Simulation summary

| Formula | Space group | System | Theory | Remark | Density of electronic states g(E) within roughly 0.4 eV on either side of the Fermi level [states/eV per atom] | Spin polarization P close to the Fermi level [%] | Maximum spin magnetic moment on a single atom [μ_B] |
|---|---|---|---|---|---|---|---|
| triclinic Mn3Al2Si3 | P-1 | P on the Si site (PSi) (next to 1 Al and 6 Mn), sublattice concentration 1/12 | DFT-r2SCAN | doubtful: the cells may be in different spin or electronic states, so their differences needn't come from the stated change | 0.346 | -60.42 | 2.323 |